Calculated properties

formula & symmetry & case & functional & remark & result \\
\hline
MgO & - & Ga_Mg–Sc_Mg center, charge +1, spin 1/2, about C2v symmetry, nucleus: Mg with 6 O at 2.02 to 2.15 Å, 4.38 Å from the atom with the most spin, mean of 2 alike & r²SCAN on HSE06 geometries & this charge is never the stable one & quadrupole coupling eQVzz/h of ²⁵Mg -5.68 MHz; net spin on the atom (in its Voronoi cell) 0.009 electrons \\
amorphous In-Ga-Zn oxide (In:Ga:Zn = 4:2:3) & - & O atom (bonded to 2 In and 1 Zn; 2.97 Å from the defect) at an O vacancy with one H 2.2 Å away (charge -1; as H on metal; the missing O was bonded to 1 In, 1 Ga and 2 Zn; the metals nearest to the vacant site are Zn at 1.4 Å, Ga at 1.5 Å, Zn at 2.0 Å, In at 2.4 Å and Zn at 3.4 Å) & r2SCAN & such values missed their lab check; a learned potential made the glass; it may ionize in a larger cell; metals trap two of the electrons, and in HSE06 such forms are almost never as stable as charge +1 & quadrupole coupling C_Q of ¹⁷O 5.25 MHz; field-gradient asymmetry η 0.56 \\
W monomer at an A step (square microfacet) on Rh(111) & - & - & transition-state theory on PBEsol & the same calculation in r2SCAN+rVV10 missed its lab check on barriers; the adatom is metastable, as it's lower once it enters or rearranges the surface & rate per path of hopping on the terrace (25 °C) 68000 s⁻¹; rate per path of hopping on the terrace (100 °C) 2.3e+06 s⁻¹; rate per path of hopping on the terrace (250 °C) 1.3e+08 s⁻¹; rate per path of hopping on the terrace (400 °C) 1.2e+09 s⁻¹ \\
W & Im-3m & Pd migration by the vacancy mechanism, path: the lowest for long-range travel, on W's site, paired with a vacancy of W & PBEsol & this method missed its lab check & lowest principal value of the saddle's elastic dipole less the ground state's orientation average (positive if it expands the crystal) -4.4 eV; middle principal value of the saddle's elastic dipole less the ground state's orientation average (positive if it expands the crystal) 3.4 eV; highest principal value of the saddle's elastic dipole less the ground state's orientation average (positive if it expands the crystal) 5.9 eV \\
theta-Al2O3 & - & Ru_i diffusion, path: the lowest for long-range travel along one line, charge +1 & HSE06 & the supercell may bias an open shell's anisotropy; a doubtful electronic state; not checked against measurements & slope of the migration barrier with tensile biaxial strain in the (001) plane -15 meV/%; slope of the migration barrier with tensile strain under uniaxial stress along [100] 10 meV/% \\
gaseous Ga(OH)(Me-amd)2 & - & name: bis(N,N'-dimethylacetamidinato)(hydroxo)gallium & G0W0@ωB97X-D3(BJ)//ωB97X-D3(BJ) & not checked against measurements & binding energy of occupied level 20 (counted from the highest, with levels of like energy grouped) 17.5 eV; binding energy of occupied level 21 (counted from the highest, with levels of like energy grouped) 21.0 eV; binding energy of occupied level 22 (counted from the highest, with levels of like energy grouped) 22.9 eV; binding energy of occupied level 23 (counted from the highest, with levels of like energy grouped) 23.8 eV; binding energy of occupied level 24 (counted from the highest, with levels of like energy grouped) 24.0 eV; binding energy of occupied level 25 (counted from the highest, with levels of like energy grouped) 24.2 eV \\
zinc-blende ZnS & F-43m & Al_Zn–Na_Zn center, charge 0, atom: Na with 4 S at 2.54 to 2.58 Å, part of the defect & r2SCAN & - & Bader charge of Na (ground state) 0.82 e \\
SiHMe3 adsorbed on θ-TaN(0001), with a full layer of NH in the places of the next N & - & coverage 1.12 × 10¹⁴ cm⁻², molecular state & r²SCAN+rVV10 & an idealized termination & net Bader charge on the adsorbate -0.01 e; work function change on adsorption 0.30 eV \\
monoclinic HfO2 & P21/c & Sr on Hf's site next to interstitial H, charge -1 & r2SCAN & such values missed their lab check, which had only other elements; the frozen core may make Hf's shifts 10 to 20% too large & initial-state Hf 4f binding-energy shift from the perfect crystal (one atom 2.8 Å from the defect's centre) -0.07 eV; initial-state Hf 4f binding-energy shift from the perfect crystal (one atom 3.1 Å from the defect's centre) 0.00 eV; initial-state Hf 4f binding-energy shift from the perfect crystal (one atom 4.0 Å from the defect's centre) -0.14 eV \\
CH3CH(CH3)O* → CH3CHCH3* + O* on N/Ti-terminated TiN(100) & - & - & optB88-vdW//rev-vdW-DF2 & the same calculation in rev-vdW-DF2 missed its lab check & activation barrier from the adsorbed reactant 1.70 eV \\
GaN & - & Be_Ga–Mn_Ga center, charge -1, spin 2, about Cs symmetry, nucleus: Mn with 4 N at 1.92 to 2.04 Å, part of the defect and with the most spin & DD-PBE0 on HSE06 geometries & not checked against measurements & quadrupole coupling eQVzz/h of ⁵⁵Mn 74.8 MHz \\
(111)-oriented BaTiO3/BaZrO3 perovskite superlattice & - & 1 and 1 cation planes in turn, stress-free, space group Fm-3m, pseudocubic axes a ≤ b ≤ c & LDA & the same calculation in PBEsol on the r2SCAN+rVV10 structure missed its lab check & optical permittivity along a 5.66; optical permittivity along b 5.66; optical permittivity along c 5.66 \\